Calculated properties

* TaMoO₄ (tantalum molybdenum oxide) [Pm, No. 6]: rev-vdW-DF2 formation energy -2.28 eV atom⁻¹
* chalcopyrite BeGeAs₂: GGA-PBE formation energy -0.17 eV atom⁻¹
* BiSb₃Se₂Te₄ [Pm, No. 6]: PBE+D3(BJ) formation energy -0.19 eV atom⁻¹
* sodium bismuth sulfide (NaBiS₂) [R3̄m, No. 166]: MACE-MPA-0+D3(BJ) (machine-learned potential) formation energy -0.90 eV atom⁻¹
* InSn intermetallic [C2/m, No. 12]: revPBE formation energy 0.04 eV atom⁻¹
* ZrTiSi2 [Pmn21]: GGA-PBE formation energy -0.84 eV atom⁻¹
* Pt₅Pd₂NiSi₈ (platinum palladium nickel silicide) [Pm, No. 6]: GGA-PBE formation energy -0.62 eV atom⁻¹
* HfW₃O₈ (hafnium tungsten oxide) [Pmmm, No. 47]: GGA-PBE (remark: doubtful: it includes the strain energy of another functional's geometry) formation energy -2.13 eV atom⁻¹
* As₂S₂Te [I4₁md, No. 109]: r2SCAN+D3(BJ) formation energy -0.01 eV atom⁻¹
* MgCuPI [Pmm2, No. 25]: LDA (remark: doubtful: it includes the strain energy of another functional's geometry) formation energy -0.32 eV atom⁻¹
* disilicon carbide (Si₂C) [C222₁, No. 20]: GGA-PBEsol (remark: doubtful: it includes the strain energy of another functional's geometry) formation energy 0.34 eV atom⁻¹
* CuPt-ordered GaAlAs₂: PET-OMat-S (machine-learned potential) formation energy -0.41 eV atom⁻¹
* TiGeSi [F222, No. 22]: GGA-PBEsol formation energy -0.58 eV atom⁻¹
* ZnCuCo₄S₈ (zinc copper cobalt sulfide) [F4̄3m, No. 216]: GGA-PBE formation energy -0.46 eV atom⁻¹
* Li₄SnGe₃N₄O₄ [P1, No. 1]: GGA-PBEsol formation energy -1.21 eV atom⁻¹
* SnGeO₄ [P2₁/c, No. 14]: RPBE (remark: doubtful: it includes the strain energy of another functional's geometry) formation energy -1.25 eV atom⁻¹
* CdMg3O4 [Amm2]: MACE-MPA-0 (machine-learned potential) formation energy -2.31 eV atom⁻¹
* 2H Cu₃Al martensite: SevenNet-0 (machine-learned potential) formation energy -0.20 eV atom⁻¹; vs experiment: Cu3Al (phase not stated): formation enthalpy -0.182 eV/atom (298 K)
* Sn₂GeSi₃N₈ [Pm, No. 6]: PET-OMat-S (machine-learned potential) formation energy -0.44 eV atom⁻¹
* ZrTaN₂ (zirconium tantalum nitride) [C2/m, No. 12]: PET-MAD-S 1.6 (machine-learned potential) formation energy -1.62 eV atom⁻¹
* beta-silicon carbide: r²SCAN (remark: doubtful: it includes the strain energy of another functional's geometry) formation energy -0.32 eV atom⁻¹; vs experiment: formation enthalpy -65.3 kJ/mol, or -0.338 eV/atom (β, cubic, 298 K)
* arsenic trisulfide (As₂S₃) [P1̄, No. 2], ultrathin sheet, 1 layer: PET-OMAD-S+D3(BJ) (machine-learned potential) formation energy -0.04 eV atom⁻¹
* Ge₂SSe [P2₁/m, No. 11], ultrathin sheet, 1 layer: PET-MAD-S 1.6 (machine-learned potential) (remark: doubtful: it includes the strain energy of another functional's geometry) formation energy -0.16 eV atom⁻¹
* Hg₂STe [Pmn2₁, No. 31]: MACE-MPA-0 (machine-learned potential) formation energy -0.13 eV atom⁻¹
* WMoS₃Se [Cm, No. 8], ultrathin sheet, 1 layer: PET-MAD-S 1.6+D3(BJ) (machine-learned potential) formation energy -0.87 eV atom⁻¹
* Bi₃Sb₃Se₂STe₆ [Cm, No. 8]: revPBE+D3(BJ) (remark: doubtful: it includes the strain energy of another functional's geometry) formation energy -0.25 eV atom⁻¹
* TiMo5Co4Si6 [Amm2]: GGA-PBE formation energy -0.48 eV atom⁻¹
* AuCu₃Sn₄ intermetallic [C2/m, No. 12]: GGA-PBE formation energy -0.07 eV atom⁻¹
* tetragonal silicon disulfide: r²SCAN (remark: doubtful: it includes the strain energy of another functional's geometry) formation energy -0.75 eV atom⁻¹; vs experiment: SiS2 (Ibam): formation enthalpy -250.6 kJ/mol, or -0.8658 eV/atom (298 K)
* HfGeSi₄N₈ [R3m, No. 160]: PET-OMAD-S (machine-learned potential) formation energy -0.94 eV atom⁻¹
* Mg₂InAl₃O₈ (magnesium indium aluminum oxide) [Cm, No. 8]: r²SCAN (remark: doubtful: it includes the strain energy of another functional's geometry) formation energy -2.87 eV atom⁻¹
* MoPtS₃Se [Pm, No. 6]: SevenNet-l3i5 (machine-learned potential) (remark: doubtful: it includes the strain energy of another functional's geometry) formation energy -0.41 eV atom⁻¹